{"compound": "BaAlNbO₅", "space_group": "C2/c", "system": "antisite Nb on the Al sublattice (NbAl), in the growth limit that most favours this defect", "method": "r2SCAN with HSE06 band edges", "remark": "further charges may be stable", "defect formation energy of the +2 charge state for E_F at the valence band edge [eV]": -7.19, "defect formation energy of the +1 charge state for E_F at the valence band edge [eV]": -3.42}
{"compound": "Na₃BP₂", "space_group": "P2₁/c", "system": "Gd at the Na position (GdNa), lattice site 4e (0.24, 0.07, 0.98), growth environment where the defect forms most readily", "method": "r2SCAN with HSE06 band edges", "defect formation energy of the +2 charge state for E_F at the valence band edge [eV]": -0.11}
{"compound": "CoNiIr", "space_group": "Imm2", "system": "Mössbauer hyperfine parameters of 193Ir", "method": "r2SCAN", "nuclear quadrupole splitting of Ir [mm/s]": -0.80, "V_zz at the Ir nucleus [×10²¹ V/m²]": -5.07, "asymmetry parameter of the electric field gradient at Ir": 0.38}
{"compound": "CaIn₇", "space_group": "Fm3̄m", "method": "r2SCAN", "distance to the convex hull [meV/atom]": 43}
{"compound": "alpha-GeTe", "space_group": "R3m", "method": "revTPSS", "bulk modulus B_0 [GPa]": 37, "experiment": "bulk modulus 49.9 GPa"}
{"compound": "CuZn(110)/Sr-terminated cubic perovskite-type SrVO₃(001) interface", "method": "r2SCAN+rVV10", "metal–substrate distance [angstrom]": 3.17}
{"compound": "rubidium lanthanum tungstate (RbLaW₂O₈)", "space_group": "C2/m", "system": "W vacancy (VW), atomic position 4i: 0.3, 0, 0.07", "method": "r2SCAN with HSE06 band edges", "N_unpaired (q = -4)": 0.00}
{"compound": "thorium nitride fluoride (ThNF)", "space_group": "R3̄m", "system": "Gd at the Th position (GdTh), in the growth limit that most favours this defect", "method": "r2SCAN with HSE06 band edges", "defect formation energy of the 0 charge state for E_F at the valence band edge [eV]": 1.83, "defect formation energy of the -1 charge state for E_F at the valence band edge [eV]": 1.88}